B3LYP-D4/C-PCM run on TS2 for cleavage of the Al–As bond of the AlAs model cluster Al(OH)2(H2O)-AsH2 by HF in water, 3 further explicit waters, etchant at 1 mol/L, a path on which the metal first binds the new group; at this point: 2 H transfers finished: Al-As distance (bond to the leaving group) = 2.474 Å, magnitude of the imaginary frequency = 1151 cm-1
B3LYP-D4/C-PCM run on first activated complex in the rupture of the Al-As bond of the AlAs model cluster AlCl2(H2O)-AsH2 by H2O in aqueous medium, 3 further explicit waters, in pure water, hydrolysis; at this point: H transfer finished: Al-As distance (bond to the leaving group) = 2.457 Å, magnitude of the imaginary frequency = 1082 cm-1